First-principles data

Task: estimate the HSE06 hybrid DFT result for Cs3Cd2Br3Cl4 (Immm).
Answer: calculated electronic band gap 3.08 eV